First-principles data

Crystal  Space group  Functional  Remark  Energy of formation [eV per atom]
Sb6S3Se2Te4  Cm, monoclinic  vdW-DF3-opt1  doubtful: it includes the strain energy of another functional's geometry  -0.21
PbAtI  Cm, monoclinic  rVV10  -  -0.84
IrNi7GeSi7  Pm, monoclinic  r²SCAN+rVV10  doubtful: it includes the strain energy of another functional's geometry  -0.49
YCo2BGe  I4mm, tetragonal  HSE06  doubtful: it includes the strain energy of another functional's geometry  -0.35
Lu4Te3S2O2  C2, monoclinic  MACE-MPA-0 (machine-learned potential)  -  -2.05
RbHI2  I4/mcm, tetragonal  HSE06  -  -0.89
ordered Cs2BaCl2I0.5Br1.5  Amm2, orthorhombic  r2SCAN  -  -2.37
Ta4TiVO12  Cm, monoclinic  PBEsol  doubtful  -2.80